DFT results

With r²SCAN, we obtain for DyAuAl (Pnma) a L* of 78, a CIE a* of 3, a b* of 8 and a CIELAB chroma C* of 8.
Calculations on CsKGeF₆ (P312) with r²SCAN yield a main component Vzz of the EFG tensor at Cs of -1.83 ×10²¹ V/m², an EFG asymmetry parameter η at the Cs site of 0.00, a magnitude of e²qQ/h at the Cs site of 0.151 MHz, a highest ν_NQR(Cs) of 0.032 MHz, a main component Vzz of the EFG tensor at K of 3.14 ×10²¹ V/m² and an EFG asymmetry parameter η at the K site of 0.00.
Calculations on EuPtSbO₆ (P3̄1c) with r²SCAN yield a saturation magnetisation μ_0M_s of 0.59 T.
With r²SCAN, we obtain for Mg₃Al₁₁ (Immm) a DOS at the Fermi level of 0.39 per eV per atom.
With r2SCAN+rVV10 shifted to the HSE06 gap, we obtain for Tl₃Zn₂Cl₂F₅ (I4/mmm) a n∞ of 1.97, an ion-clamped dielectric constant of 3.90, a RI at 589 nm of 2.03, a static electronic birefringence of 0.036, a birefringence at 589 nm of 0.043 and an Abbe number of 25.
With r2SCAN+U+rVV10, we obtain for KBiCrCl₆ (C2/c) an effective mass of electrons of 7.20 m_0.
With r²SCAN, we obtain for La2Sc2CSb2 (I4/mmm) a total DOS at the Fermi energy calculated with SOC of 0.63 per eV per atom.
With r2SCAN+rVV10 shifted to the HSE06 gap, we obtain for Hg₃SbI₃ (Pm) a real part of the refractive index for E ∥ b at 589 nm of 2.77, an a-axis refractive index at 589 nm of 3.15 and a n(589 nm, E ⊥ ab) of 3.30.
Calculations on C₁₂H₂₀N₂O₂ (C2/c) with r2SCAN+rVV10 yield an elastic constant C44 of 4.8 GPa, an elastic constant C55 of 8.9 GPa, an elastic constant C66 of 5.1 GPa, an elastic constant C15 of -1.0 GPa, an elastic constant C25 of 0.5 GPa and an elastic constant C35 of 2.1 GPa.
Calculations on B2 ScZn with r²SCAN yield a shear modulus G of 50.5 GPa, a modulus of elasticity of 126 GPa, a Poisson's ratio σ of 0.25, a ρ of 4.96 g/cc, a bulk modulus of 82.6 GPa and a universal elastic anisotropy (AU) of 1.3.
Calculations on ZnPdF₄ (I4̄) with r²SCAN yield a minimum zinc–fluorine bond distance d_min of 1.91 Å and a minimum palladium–fluorine bond distance d_min of 1.98 Å.
With r²SCAN, we obtain for YBO₃ (Ama2) an E above hull of 86 meV atom⁻¹, an energy of cohesion of 7.06 eV atom⁻¹ and a ρ of 4.15 g/cc.
With r²SCAN, we obtain for Pb₃TeO₄I₂ (Amm2) a minimum tellurium–oxygen bond distance d_min of 2.01 Å, a minimum lead–oxygen bond distance d_min of 2.43 Å and a minimum lead–iodine bond distance d_min of 3.49 Å.
With r²SCAN, we obtain for Cu₆Zn₅Si (Cmmm) an Im ε_inter at ħω = 0.5 eV of 79, an Im ε_inter at ħω = 0.75 eV of 29, an Im ε_inter at ħω = 1 eV of 16, an Im ε_inter at ħω = 1.25 eV of 9.6, an Im ε_inter at ħω = 1.5 eV of 8.4 and an Im ε_inter at ħω = 2 eV of 13.
With r²SCAN, we obtain for Sr2Au9Bi (R-3m) a formation energy of -0.38 eV atom⁻¹.
With r²SCAN, we obtain for Am₂GeMoO₈ (I4̄) an average Bader volume of Am of 16.5 Å³, an average Bader volume of Ge of 7.4 Å³, an average Bader volume of Mo of 9.6 Å³ and an average Bader volume of O of 12.9 Å³.
Calculations on BaMnCm₂S₅ (I4/mcm) with r2SCAN shifted to the HSE06 gap yield an ordinary refractive index at 589 nm of 2.86 and a refractive index for 589 nm light polarised parallel to the c-axis of 2.89.
With r²SCAN, we obtain for Sc₂Ti₃Zn₂ (R3m) a reflectivity at 450 nm of 54 %, a reflectivity at 550 nm of 56 %, a reflectivity at 633 nm of 54 % and a reflectivity at 650 nm of 55 %.
With r²SCAN, we obtain for Zr3FeN (Cmcm) a ρ of 6.96 g/cc.
Calculations on Ca₂MnWN₄ (Pmn2₁) with r²SCAN yield a minimum tungsten–nitrogen bond distance d_min of 1.85 Å, a minimum manganese–nitrogen bond distance d_min of 2.04 Å and a minimum calcium–nitrogen bond distance d_min of 2.29 Å.
With r²SCAN, we obtain for Cu₃Au₂Be₂ (C2/m) a Cu 3d partial density of states at the Fermi level per eV per Cu atom of 0.091 and an Au 5d partial density of states at the Fermi level per eV per Au atom of 0.077.
Calculations on Sc₃Ru₂Ir (P3̄m1) with r²SCAN yield a Sc 3d orbital occupancy per atom of 1.8, a mean energy of the filled scandium 3d states measured from the Fermi level of -2.03 eV, a Ru 4d orbital occupancy per atom of 7.6, a mean energy of the filled ruthenium 4d states measured from the Fermi level of -1.66 eV, an Ir 5d orbital occupancy per atom of 8.1 and a mean energy of the filled iridium 5d states measured from the Fermi level of -2.60 eV.
Calculations on LaNiGe2 (Cmcm) with r²SCAN yield a calculated VBM–CBM gap of 0.00 eV.
Calculations on K₂CoCl₄ (P2₁/c) with r2SCAN+U+rVV10 (remark: Some of its fitted couplings may be false, so none of these values can be relied on) yield an average on-site plus induced spin moment μs per Co of 3 Bohr magnetons.